an O vacancy with added Cl near the interface of Al₂O₃ on cation-terminated In₀.₅Ga₀.₅As(001) (0.1 Å into the In0.5Ga0.5As from interface 1, the upper cation-terminated (001) face of In0.5Ga0.5As against Al2O3) was studied in DFT-HSE06 (remark: one site in one model), where its net spin moment (charge state +1) equals 0.00 μB, its length of the Cl atom's shortest bond, to Ga (charge state +1) equals 2.420 Å and its intrinsic atomic orbital (IAO) charge of the Cl atom (charge state +1) equals -0.19 e.

the P_C–H complex near the interface between SiO₂ and the polar faces of 4H-SiC (3.8 Å into the 4H-SiC from interface 1, the Si face, (0001), of 4H-SiC against SiO2) was studied in DFT-HSE06 (remark: one site in one model), where its net spin moment (charge state +1) equals 1 μB and its largest Hirshfeld spin of one atom, on H (charge state +1) equals 0.20 μB.

Within DFT-HSE06, interstitial oxygen near the Si(001)/SiO₂ interface (model 2) (8.2 Å into the Si from interface 2, bonded to 2 Si at charge 0) (remark: one site in one model) is found to have a net spin moment (charge state 0) of 0.00 μB, a length of the O atom's shortest bond, to Si (charge state 0) of 1.616 Å and an intrinsic atomic orbital (IAO) charge of the O atom (charge state 0) of -0.92 e.

a Si vacancy with added 3 H near the interface of SiO2 on Si0.75Ge0.25(001) strained to Si (3.5 Å into the Si0.75Ge0.25 from interface 1) was studied in DFT-HSE06 (remark: one site in one model), where its net spin moment (charge state +1) equals 0.00 μB.

zinc on the hafnium site near the interface of a-HfO₂ on a-InGa₃Zn₂O₈ (0.9 Å into the amorphous HfO2 from interface 2, at a site bonded to 6 O) was studied in DFT-HSE06 (remark: one site in one model), where its net spin moment (charge state -1) equals 1 μB, its length of the Zn atom's shortest bond, to O (charge state -1) equals 1.911 Å, its intrinsic atomic orbital (IAO) charge of the Zn atom (charge state -1) equals 1.54 e and its largest Hirshfeld spin of one atom, on O (charge state -1) equals 0.53 μB.

Within DFT-HSE06, substitutional As on the Si site near the Si(001) surface covered with Si₄O₅N₂ (1.6 Å into the amorphous Si4O5N2 from interface 2, at a site bonded to 1 N + 3 O) (remark: one site in one model) is found to have a net spin moment (charge state -1) of 0.00 μB, a length of the As atom's shortest bond, to O (charge state -1) of 1.795 Å and an intrinsic atomic orbital (IAO) charge of the As atom (charge state -1) of 1.13 e.

Ti on Ga's site with added H near the interface of amorphous Al2O3 on β-Ga2O3(-201) (2.3 Å into the β-Ga2O3 from interface 1) was studied in DFT-HSE06 (remark: one site in one model; its depth differs with its charge), where its net spin moment (charge state +2) equals 0.00 μB.

Within DFT-HSE06, carbon substituting for oxygen together with added hydrogen near the amorphous Al₂O₃/amorphous InGaZn₄O₇ interface (1.9 Å into the amorphous InGaZn4O7 from interface 1) (remark: one site in one model; the passivant doesn't stay bonded at the defect) is found to have a net spin moment (charge state +4) of 1 μB and a largest Hirshfeld spin of one atom, on C (charge state +4) of 0.33 μB.

an N dangling bond (backed by two Si) with added H near the interface of Si3N4 on the polar faces of Al0.25Ga0.75N (5.4 Å into the amorphous Si3N4 from interface 1, the metal face, (0001), of Al0.25Ga0.75N against Si3N4) was studied in DFT-HSE06 (remark: one site in one model), where its net spin moment (charge state 0) equals 0.00 μB.

nitrogen on the oxygen site near the interface of a-Al₂O₃ on a-In₃GaZn₂O₈ (5.3 Å into the amorphous Al2O3 from interface 1, at a site bonded to 4 Al) was studied in DFT-HSE06 (remark: one site in one model), where its net spin moment (charge state +1) equals 0.00 μB, its length of the N atom's shortest bond, to O (charge state +1) equals 1.537 Å and its intrinsic atomic orbital (IAO) charge of the N atom (charge state +1) equals -0.64 e.

silicon on the aluminum site near the interface of a-Al₂O₃ on a-SiO₂ (4.9 Å into the amorphous Al2O3 from interface 2, at a site bonded to 5 O) was studied in DFT-HSE06 (remark: one site in one model), where its net spin moment (charge state +3) equals 0.00 μB, its length of the Si atom's shortest bond, to O (charge state +3) equals 1.668 Å and its intrinsic atomic orbital (IAO) charge of the Si atom (charge state +3) equals 1.75 e.

an In vacancy with added H near the interface of amorphous HfO2 on amorphous In2O3 (0.8 Å into the amorphous In2O3 from interface 1) was studied in DFT-HSE06 (remark: one site in one model), where its net spin moment (charge state +3) equals 1 μB, its length of the H atom's shortest bond, to O (charge state +3) equals 0.966 Å, its intrinsic atomic orbital (IAO) charge of the H atom (charge state +3) equals 0.39 e and its largest Hirshfeld spin of one atom, on O (charge state +3) equals 0.50 μB.

nitrogen substituting for oxygen together with added hydrogen near the amorphous SiO₂/amorphous InGaZnO₄ interface (6.3 Å into the amorphous InGaZnO4 from interface 2) was studied in DFT-HSE06 (remark: one site in one model; the passivant doesn't stay bonded at the defect), where its net spin moment (charge state +3) equals 1 μB and its largest Hirshfeld spin of one atom, on N (charge state +3) equals 0.69 μB.

Within DFT-HSE06, a silicon vacancy near the interface of ZrO₂/SiO₂ on the (001) surface of Si (1.7 Å into the Si from interface 1, the upper (001) face of Si against SiO2, at a site bonded to 4 Si) (remark: one site in one model) is found to have a net spin moment (charge state -2) of 0.00 μB and a shortest distance across the vacancy, Si-Si (charge state -2) of 3.25 Å.

interstitial O at the interfaces of SiO₂ on both polar surfaces of Al₀.₂₅Ga₀.₇₅N (0.5 Å into the amorphous SiO2 from interface 2, the N face, (000-1), of Al0.25Ga0.75N against SiO2, bonded to 1 Ga + 1 Si at charge +2, bonded to 1 Ga + 1 Si at charge -2) was studied in DFT-HSE06 (remark: one site in one model; the defect moves or rebonds away from this site), where its net spin moment (charge state 0) equals 0.00 μB, its length of the O atom's shortest bond, to Si (charge state 0) equals 1.578 Å and its intrinsic atomic orbital (IAO) charge of the O atom (charge state 0) equals -0.85 e.

Within DFT-HSE06, substitutional Sb on a threefold-coordinated Si site with three Si neighbors near the Si₂N₂O/Si(001) interface (1.0 Å into the Si from interface 2) (remark: one site in one model) is found to have a net spin moment (charge state 0) of 0.00 μB, a length of the Sb atom's shortest bond, to Si (charge state 0) of 2.582 Å and an intrinsic atomic orbital (IAO) charge of the Sb atom (charge state 0) of 0.08 e.